Simulation summary

| compound | symmetry | functional | result |
|---|---|---|---|
| Zr2Co2Zn | Immm | r2SCAN+rVV10 | plasma frequency along a 4.07 eV; plasma frequency along b 2.33 eV; plasma frequency along c 3.02 eV; highest plasma frequency of any direction 4.07 eV |
| orthorhombic BaScPd$_{2}$ | No. 59 | r2SCAN+rVV10 | plasma frequency along a 3.12 eV; plasma frequency along b 3.62 eV; plasma frequency along c 2.48 eV; highest plasma frequency of any direction 3.62 eV |
| rhombohedral YB | No. 166 | r2SCAN+rVV10 | plasma frequency along a 4.37 eV; plasma frequency along b 4.37 eV; plasma frequency along c 3.30 eV; highest plasma frequency of any direction 4.37 eV |
| trigonal Li$_{2}$In$_{2}$Sn | No. 164 | r2SCAN+rVV10 | plasma frequency along a 6.70 eV; plasma frequency along b 6.70 eV; plasma frequency along c 6.38 eV; highest plasma frequency of any direction 6.70 eV |
| monoclinic LiLa$_{3}$Ti$_{4}$O$_{12}$ | No. 8 | r2SCAN+rVV10 | plasma frequency along a 2.42 eV; plasma frequency along b 2.36 eV; plasma frequency along c 0.59 eV; highest plasma frequency of any direction 2.42 eV |
| cubic Ti$_{4}$As$_{3}$ | No. 220 | r2SCAN+rVV10 | plasma frequency along a 2.55 eV; plasma frequency along b 2.55 eV; plasma frequency along c 2.55 eV; highest plasma frequency of any direction 2.55 eV |
| BiTe | Fm-3m | r2SCAN+rVV10 | plasma frequency along a 10.37 eV; plasma frequency along b 10.37 eV; plasma frequency along c 10.37 eV; highest plasma frequency of any direction 10.37 eV |
| cubic Cs$_{2}$MgInBr$_{6}$ | No. 225 | r2SCAN+rVV10 | plasma frequency along a 1.78 eV; plasma frequency along b 1.78 eV; plasma frequency along c 1.78 eV; highest plasma frequency of any direction 1.78 eV |
| tetragonal Nb$_{3}$Si$_{2}$ | No. 127 | r2SCAN+rVV10 | plasma frequency along a 4.45 eV; plasma frequency along b 4.45 eV; plasma frequency along c 3.03 eV; highest plasma frequency of any direction 4.45 eV |
| Na2Ca2Ta3O10 | I4/mmm | r2SCAN | plasma frequency along a 3.11 eV; plasma frequency along b 3.11 eV; plasma frequency along c 0.05 eV |
| La5Sb4Te | Immm | r2SCAN+rVV10 | plasma frequency along a 2.69 eV; plasma frequency along b 2.88 eV; plasma frequency along c 2.52 eV; highest plasma frequency of any direction 2.88 eV |
| orthorhombic BiIn$_{2}$Te$_{3}$ | No. 71 | r2SCAN+rVV10 | plasma frequency along a 3.81 eV; plasma frequency along b 4.78 eV; plasma frequency along c 4.01 eV; highest plasma frequency of any direction 4.78 eV |